{"compound": "chalcopyrite CuInSe2", "system": "(110) surface plane, 8.3 Å slab", "method": "HSE06+D3(BJ)-ATM", "electron affinity (EA) [eV]": 4.22, "experiment": "CuInSe2 (I-42d): electron affinity = 4.58 eV"}
{"compound": "rhombohedral ordered GaP0.6As0.4", "space_group": "#160", "system": "(11-20) surface plane, 3.9 Å slab", "method": "revTPSS", "electron affinity (EA) [eV]": 3.68}
{"compound": "roquesite (CuInS2)", "system": "(110) surface plane, 7.9 Å slab", "method": "DFT (PBE)", "electron affinity (EA) [eV]": 4.43, "experiment": "CuInS2 (chalcopyrite, I-42d): electron affinity = 4.04 eV"}
{"compound": "orthorhombic Sb2Se3", "space_group": "#62", "system": "nanosheet, 3-layer", "method": "PBE+D3(BJ)", "electron affinity (EA) [eV]": 4.21, "experiment": "Sb2Se3 (Pnma): electron affinity = 4.15 eV"}
{"compound": "Sc2In2AlN5", "space_group": "Imm2", "system": "(010) surface, 4.5 Å film", "method": "DFT (PBEsol)", "electron affinity (EA) [eV]": 3.26}
{"compound": "monoclinic In2Ge2O7", "system": "(110) surface plane, 15.7 Å slab", "method": "vdW-DF2", "electron affinity (EA) [eV]": 6.13}
{"compound": "Ga2NAs", "system": "film, in (11-20) orientation,, film thickness ~7 Å, plane indexed on the ordered lattice, Sb replacing the outermost As atoms", "method": "DFT-LDA", "electron affinity (EA) [eV]": 4.40}
{"compound": "monoclinic InGaAlP3", "space_group": "#8", "system": "(010) surface plane, 5.9 Å slab", "method": "DFT (PBE)", "electron affinity (EA) [eV]": 4.89}
{"compound": "wurtzite Si0.5Ge0.5", "system": "(10-10) surface plane, 16.9 Å thick hydrogen-passivated film", "method": "DFT (PBE)", "electron affinity (EA) [eV]": 3.66}
{"compound": "ordered In0.5Ga0.5S0.5Se0.5", "system": "nanosheet", "method": "DFT (PBEsol)", "electron affinity (EA) [eV]": 4.48}
{"compound": "Al3PN2", "space_group": "Cmc21", "system": "(110) surface, 5.0 Å film", "method": "PBE+D3(BJ)", "electron affinity (EA) [eV]": 4.03}
{"compound": "rhombohedral Cd2PI", "space_group": "#160", "system": "(11-20) surface plane, 8.7 Å slab", "method": "DFT (PBE)", "electron affinity (EA) [eV]": 3.86}
{"compound": "Ga3AlN4", "space_group": "P3m1", "system": "(11-20) surface, 4.8 Å film", "method": "DFT (PBEsol)", "electron affinity (EA) [eV]": 4.11}
{"compound": "orthorhombic ordered Na0.5Li0.5C", "space_group": "#44", "system": "(100) surface plane, 8.1 Å slab", "method": "HSE06@PBE", "electron affinity (EA) [eV]": 0.76}
{"compound": "trigonal ordered Hg0.25Mg0.75S0.5Te0.5", "space_group": "#156", "system": "(11-20) surface plane, 6.5 Å slab", "method": "DFT (PBEsol)", "electron affinity (EA) [eV]": 3.48}
{"compound": "CoSbS", "space_group": "P213", "system": "(001) surface, 8.6 Å film", "method": "DFT (PBEsol)", "electron affinity (EA) [eV]": 4.64}